Calculated properties

With HSE, we obtain for an orthorhombic La2In(001) slab (Pnma, #62) (4.9 Å film) (remark: doubtful: it includes the strain energy of another functional's geometry) a surface formation energy of 0.9 J m-2.
With HSE, we obtain for the (11-20) surface of CoPt2Ni3 (P3m1) (6.6 Å film) (remark: doubtful: it includes the strain energy of another functional's geometry) a surface formation energy of 1.9 J m-2.
Calculations on an orthorhombic SrCa2In2Ge(010) slab (Cmcm, #63) (17.5 Å film) with PET-MAD-S 1.6 (machine-learned potential) yield a surface formation energy of 0.5 J m-2.
With GGA-PBEsol, we obtain for the (110) surface of Ti5Mo3 (P4/mmm) (9.0 Å film) a surface formation energy of 2.2 J m-2.
With MEAM (force field), we obtain for a tetragonal MoPt4(100) slab (I4/m, #87) (9.3 Å film) a surface formation energy of 2.6 J m-2.
With r2SCAN+SOC, we obtain for a hexagonal ZrAuIn(11-20) slab (P63mc, #186) (11.4 Å film) (remark: doubtful: it includes the strain energy of another functional's geometry) a surface formation energy of 1.7 J m-2.
Calculations on the (001) surface of Sn3Se4 (C2/m) (6.2 Å film) with MACE-MPA-0 (machine-learned potential) yield a surface formation energy of 0.3 J m-2.
Calculations on a monoclinic Cs2Ga2As2O(110) slab (C2/m, #12) (3.8 Å film) with r²SCAN yield a surface formation energy of 0.3 J m-2.